First-principles data

Nb2AsP (Cm), +2% uniaxial strain along [100] by DFT (PBE) → ΔE vs. the undeformed cell 3.841 meV atom⁻¹, longitudinal stress in uniaxial tension (+) or compression (−) 3.668 GPa
BaPbSn2O6 (P4/mmm, #123), under uniaxial strain of -2% in the [110] direction by SevenNet-l3i5 (machine-learned potential) → ΔE vs. the undeformed cell 3.894 meV atom⁻¹, longitudinal stress in uniaxial tension (+) or compression (−) -4.356 GPa
gallium orthoniobate (Cmmm, #65), +1.5% (001) biaxial strain, out-of-plane dimension fixed by PET-OMat-S+D3(BJ) (machine-learned potential) → ΔE vs. the undeformed cell 6.230 meV atom⁻¹, average in-plane normal stress (+ tensile, − compressive) 5.633 GPa
BaSrHf2O6 (P4/mmm, #123), under uniaxial strain of -0.5% in the [001] direction by SCAN → ΔE vs. the undeformed cell 0.422 meV atom⁻¹, longitudinal stress in uniaxial tension (+) or compression (−) -1.704 GPa
copper aluminum telluride (P3m1, #156), -3% (0001) biaxial strain, out-of-plane dimension fixed by AM05 → ΔE vs. the undeformed cell 20.59 meV atom⁻¹, average in-plane normal stress (+ tensile, − compressive) -4.273 GPa
PbCdSSe (R3m, #160), under uniaxial strain of -1% in the [0001] direction by revTPSS → ΔE vs. the undeformed cell 0.372 meV atom⁻¹, longitudinal stress in uniaxial tension (+) or compression (−) -0.503 GPa
HfZrVSe6, isolated sheet, biaxial strain ε∥ = +0.5% by PET-OMat-S (machine-learned potential) → ΔE vs. the undeformed cell 0.249 meV atom⁻¹, mean normal membrane stress (tension positive) 0.458 N/m
PbCd6HgSe8 (Pm, #6), (001)-plane biaxial strain: +1% by DFT-LDA → ΔE vs. the undeformed cell 1.148 meV atom⁻¹, average in-plane normal stress (+ tensile, − compressive) 0.641 GPa
Ge3Si (P3m1, #156), under uniaxial strain of -2.4% in the [1-100] direction by DFT (PBEsol) → ΔE vs. the undeformed cell 5.178 meV atom⁻¹, longitudinal stress in uniaxial tension (+) or compression (−) -3.095 GPa
WMoO6 (P4/nmm, #129), (001)-plane biaxial strain: -0.5% by DFT (PBE) → ΔE vs. the undeformed cell 0.905 meV atom⁻¹, average in-plane normal stress (+ tensile, − compressive) -1.842 GPa
SiSn (C2/c, #15), +1% (001) biaxial strain, out-of-plane dimension fixed by DFT (PBE) → ΔE vs. the undeformed cell 2.189 meV atom⁻¹, average in-plane normal stress (+ tensile, − compressive) 1.258 GPa
GeCrTe3, sheet, +3.2% biaxial strain in its plane by MACE-MPA-0+D3(BJ) (machine-learned potential) → ΔE vs. the undeformed cell 17.39 meV atom⁻¹, mean normal membrane stress (tension positive) 2.000 N/m